Simulation summary

Si on Hf's site next to Ta on Hf's site in monoclinic HfO2 (P21/c) (charge 0, spin 1/2, about C1 symmetry, nucleus: Hf with 7 O at 2.04 to 2.24 Å, 3.46 Å from the atom with the most spin) was studied in PBEsol on HSE06 geometries, where its net spin on the atom (in its Voronoi cell) equals 0.012 electrons. Within r2SCAN on HSE06 geometries, a palladium-on-silicon substitution in 4H-silicon carbide (4H polytype, charge 0, spin 1, on the hexagonal site of Si, about Cs symmetry, nucleus: C with 3 Si at 1.84 to 1.85 Å and 1 Pd at 2.10 Å, 2.1 Å from the atom with the most spin) (remark: the ground state is unsure) is found to have a net spin on the atom (in its Voronoi cell) of 0.319 electrons. Within PBEsol on HSE06 geometries, a selenium-on-oxygen substitution in monoclinic zirconia (charge -1, spin 1/2, on the O site with 3 Zr at a mean 2.09 Å, about C1 symmetry, nucleus: Zr with 7 O at 2.06 to 2.29 Å, 3.13 Å from the atom with the most spin) is found to have a net spin on the atom (in its Voronoi cell) of 0.155 electrons. A tungsten substitutional in diamond cubic silicon (charge -1, spin 1/2, about D2d symmetry, nucleus: Si with 4 Si at 2.35 to 2.36 Å, 3.87 Å from the atom with the most spin, mean of 4 alike) was studied in DD-PBE0 on HSE06 geometries, where its net spin on the atom (in its Voronoi cell) equals 0.019 electrons.